Calculated properties

At the r2SCAN level, Mg2BN2Br (space group C2/c) (at 4 GPa) shows a maximum distance from B to its first-shell neighbors of 1.329 Å and a change in cell volume of -5.389 %. At the r2SCAN level, B2S3 (space group Cmc21) (+0.5% uniaxial strain along [100]) shows a maximum distance from B to its first-shell neighbors of 1.985 Å and a mean ε_trans of -0.073 %. At the r2SCAN level, AlBN2 (space group Pmc2_1) ((001) biaxial strain, ε = +0.5%) shows a maximum distance from B to its first-shell neighbors of 1.694 Å and a perpendicular strain ε⊥ along the (001) normal of -0.264 %. At the r2SCAN level, CdB2O4 (space group Cccm) shows a maximum distance from B to its first-shell neighbors of 1.501 Å. According to r2SCAN, AgTiB (space group Cmcm) ((100) biaxial strain, ε = -1.2%) has a maximum distance from B to its first-shell neighbors of 1.742 Å and a perpendicular strain ε⊥ along the (100) normal of 1.143 %. At the r2SCAN level, Rh2TaB4 (space group Immm) (+1.5% strain applied along the [001] axis) shows a maximum distance from B to its first-shell neighbors of 1.847 Å and a mean ε_trans of -0.430 %. According to r2SCAN, AlB2N3 (space group Imm2) (under an applied pressure of 4 GPa) has a maximum distance from B to its first-shell neighbors of 1.630 Å and a change in cell volume of -1.262 %. At the r2SCAN level, GaB3Sb2As2 (space group Cm) (+1% strain applied along the [010] axis) shows a maximum distance from B to its first-shell neighbors of 2.384 Å and a mean ε_trans of -0.154 %. According to r2SCAN, manganese aluminum boride MAB phase ((001) biaxial strain, ε = +3%) has a maximum distance from B to its first-shell neighbors of 1.784 Å and a perpendicular strain ε⊥ along the (001) normal of -1.359 %. At the r2SCAN level, iron diboride (FeB2) (space group Pnma) (under an applied pressure of 10 GPa) shows a maximum distance from B to its first-shell neighbors of 2.189 Å and a change in cell volume of -2.846 %. At the r2SCAN level, CrB-type vanadium monoboride ((100) biaxial strain, ε = +2.4%) shows a maximum distance from B to its first-shell neighbors of 1.819 Å and a perpendicular strain ε⊥ along the (100) normal of -1.186 %. According to r2SCAN, Nb3B4 (space group Immm) has a maximum distance from B to its first-shell neighbors of 1.842 Å. According to r2SCAN, B3As2Sb (space group Imm2) ((010) biaxial strain, ε = -2.4%) has a maximum distance from B to its first-shell neighbors of 2.258 Å and a perpendicular strain ε⊥ along the (010) normal of 0.805 %. According to r2SCAN+rVV10, B4P3N (space group Imm2) (+1% biaxial strain in the (010) plane) has a maximum distance from B to its first-shell neighbors of 1.837 Å and a perpendicular strain ε⊥ along the (010) normal of 0.125 %. At the r2SCAN level, AlBAsSb (space group Pmm2) (+1.5% strain applied along the [001] axis) shows a maximum distance from B to its first-shell neighbors of 2.317 Å and a mean ε_trans of -0.410 %. At the r2SCAN level, AgCuB2S2Se2 (space group C2) ((010) biaxial strain, ε = -1.6%) shows a maximum distance from B to its first-shell neighbors of 2.102 Å and a perpendicular strain ε⊥ along the (010) normal of 2.052 %. At the r2SCAN level, CuTiB (space group Cmcm) ((001) biaxial strain, ε = -2.25%) shows a maximum distance from B to its first-shell neighbors of 1.766 Å and a perpendicular strain ε⊥ along the (001) normal of 1.357 %. According to r2SCAN, Mo2CoB2 (space group Immm) has a maximum distance from B to its first-shell neighbors of 2.067 Å. According to r2SCAN, orthorhombic OsB2 (space group Pmmn) (at 6 GPa) has a maximum distance from B to its first-shell neighbors of 1.888 Å and a change in cell volume of -1.779 %. According to HSE06+D3, BFCl2 (space group Cmcm) (under an applied pressure of 3 GPa) has a maximum distance from B to its first-shell neighbors of 1.319 Å and a change in cell volume of -24.21 %. At the r2SCAN level, Hf3BN2 (space group Immm) ((001) biaxial strain, ε = -0.75%) shows a maximum distance from B to its first-shell neighbors of 2.321 Å and a perpendicular strain ε⊥ along the (001) normal of 0.392 %. According to r2SCAN, chromium tetraboride (CrB4) (space group Immm) ((001) biaxial strain, ε = -0.8%) has a maximum distance from B to its first-shell neighbors of 1.838 Å and a perpendicular strain ε⊥ along the (001) normal of 0.127 %. According to r2SCAN, In2AlBAs4 (space group Amm2) has a maximum distance from B to its first-shell neighbors of 2.322 Å. According to r2SCAN, VZr2B4 (space group Immm) has a maximum distance from B to its first-shell neighbors of 1.772 Å. According to r2SCAN, GaInB2N4 (space group Amm2) has a maximum distance from B to its first-shell neighbors of 1.789 Å.